BaAg2Ge2, (100) film, about 9 Å thick by DFT-HSE06 (remark: doubtful) => density of states N(E) averaged over approximately EF ± 0.2 eV 0.369 states/eV per atom
Ru2NiB2 (P4/mbm), platinum on the nickel site (PtNi), 1 out of 8 by DFT-r2SCAN => cell length a 5.384 angstrom, c-axis lattice parameter 3.377 angstrom, average distance from the dopant site to its 4 nearest neighbors 2.229 angstrom, ΔV/V (per-atom volumes) 1.646 %
cubic strontium nickelate, zinc on the nickel site (ZnNi), 1 out of 8 by DFT-PBEsol (remark: doubtful) => density of states N(E) averaged over approximately EF ± 0.4 eV 1.024 states/eV per atom, spin polarization near EF -38.24 %, net spin magnetic moment per cell 6.743 μ_B, maximum local spin moment 0.358 μ_B
elpasolite K2NaCrF6, tin on the chromium site (SnCr), 1 out of 4 by BEEF-vdW => calculated width of the largest electronic gap close to EF 1.525 eV, calculated energy gap between occupied and unoccupied states 0.291 eV
(100)-oriented In5PAs4 surface (Imm2), 4.3 Å thick film by DFT-HSE06 => IP 5.59 eV
Cd5ZnSTe5 (P3m1), Cu substituting for Cd (site 4 of 5), 1 in 15 by DFT-PBEsol (remark: doubtful) => net spin magnetic moment per cell 0.065 μ_B, maximum local spin moment 0.021 μ_B
alpha-elemental tin (Fd-3m), substitutional ruthenium atom (RuSn), 1 out of 32 by DFT-HSE06 => density of states N(E) averaged over approximately EF ± 0.4 eV 0.096 states/eV per atom
Np2Rh2In (P4/mbm), (100) surface, 11.2 Å film by PBEsol+D3(BJ)-ATM => density of states N(E) averaged over approximately EF ± 0.2 eV 2.766 states/eV per atom, spin polarization near EF 75.31 %, maximum local spin moment 3.422 μ_B
(010)-oriented VNbO4 surface (Pbcn), 11.5 Å thick film by WC => work function 4.41 eV
Ge3N4 (I41/amd), Zn substituting for Ge (4-fold site), 1 in 12 by vdW-DF2 (remark: doubtful: the moment doesn't fit the electron count, so bands are partly filled on this k-mesh) => net spin magnetic moment per cell 1.108 μ_B, maximum local spin moment 0.097 μ_B
(10-10)-oriented Ca2YGa6 surface (P6/mmm), 19.0 Å thick film by HSE12s => work function 4.16 eV
CrTe2I (C2/m), atomically thin sheet, 2 monolayers by r2SCAN+D3(BJ) => electron affinity 4.50 eV
Ti2Pt3S5Se5 (P1), Sc substituting for Ti (next to 3 S and 3 Se), 1 in 4 by PET-MAD-S 1.6+D3(BJ) (machine-learned potential) => substitutional energy -0.73 eV
MgCdZn4S2Se4 (P1) by DFT-r2SCAN => direction-averaged hole mass mh (harmonic mean) 0.382 m_e, Hill-averaged shear modulus GH 25.56 GPa, isotropic Young's modulus in the Voigt–Reuss–Hill (VRH) scheme 67.58 GPa, energy relative to the composition-weighted average of MgZn2SSe2 and CdZn2SSe2 in their Cm forms 0.228 meV/atom, Voigt-Reuss-Hill Poisson ratio ν_VRH 0.322, polycrystalline longitudinal sound velocity 4.566 km/s
W3MoGe2Si6 (Pm) by TPSS => density of states N(E) averaged over approximately EF ± 0.4 eV 0.143 states/eV per atom
(10-10)-oriented Cu7Zn2 surface (P-62m), 18.0 Å thick film by DFT-PBEsol (remark: doubtful) => density of states N(E) averaged over approximately EF ± 0.2 eV 0.372 states/eV per atom
(100)-oriented Zn2SnSiAs4 surface (I-42m), 8.5 Å thick film by DFT-HSE06 => average nearest-neighbor distance ⟨dNN⟩ 2.441 angstrom, film thickness t from the outermost nuclear positions 8.559 angstrom, closest atom–atom distance 2.384 angstrom
Fe2Pt (Fd-3m) by r2SCAN+rVV10 => density of states N(E) averaged over approximately EF ± 0.4 eV 0.474 states/eV per atom, spin polarization near EF -47.86 %, maximum local spin moment 2.850 μ_B
Hf5TiC6 (P4/mmm), neutral Hf vacancy (site 3 of 3), 48-atom cell by r2SCAN-L => density of states N(E) averaged over approximately EF ± 0.4 eV 0.205 states/eV per atom
TaGa2Al, (100) film, about 11 Å thick ({110} on the underlying tetragonal axes) by DFT-r2SCAN => work function 4.31 eV
NbCr4Ga (F-43m) by mBEEF => density of states N(E) averaged over approximately EF ± 0.4 eV 0.579 states/eV per atom
Y6As2Sb3Bi (P-1), Sn substituting for Sb (site 2 of 2), 1 in 12 by HSEsol => density of states N(E) averaged over approximately EF ± 0.4 eV 0.143 states/eV per atom
ZnIn4Ga5 (P1), cadmium on the gallium site (CdGa) (site 1 of 5), 1 out of 15 by DFT-r2SCAN => density of states N(E) averaged over approximately EF ± 0.4 eV 0.380 states/eV per atom
(10-10)-oriented ScAgSn surface (P6_3mc), 3.9 Å thick film by DFT-PBEsol => surface energy σ 1.36 J/m2
(110)-oriented Ni4ZnAl3 surface (P4/mmm), 8.1 Å thick film by HSE12 (remark: doubtful: it includes the strain energy of another functional's geometry) => surface energy σ 1.74 J/m2
AuInCr4S8 (F-43m) by PBEsol+DMFT => maximum PM-phase persistent d-shell moment 3.120 μ_B, max. d-shell μ_inst 3.327 μ_B
Ru2Rh9Pt (P4/mmm) by DFT-r2SCAN => cell length a 3.803 angstrom, c-axis lattice parameter 11.46 angstrom
YGaAl6N8 (P-42m), neutral aluminum vacancy (VAl) (site 2 of 3), 32-site supercell by OFR2 => net spin magnetic moment per cell 3 μ_B, maximum local spin moment 0.465 μ_B
VW4Si10 (Fmmm) by DFT-HSE06 => density of states N(E) averaged over approximately EF ± 0.4 eV 0.192 states/eV per atom
Sc2VAsO8 (I-4m2) by DFT-HSE06 (remark: doubtful: two programs disagree under PBEsol) => optical extinction coefficient at a wavelength of 193 nm 0.516
Ba3Zn2Ge4 (C2/m), (110) surface, 8.2 Å film by DFT-r2SCAN => density of states N(E) averaged over approximately EF ± 0.2 eV 0.494 states/eV per atom
(110)-oriented Ti2MnIn surface (P4/mmm), 8.5 Å thick film by DFT (LDA) (remark: doubtful: it includes the strain energy of another functional's geometry) => surface energy σ 1.97 J/m2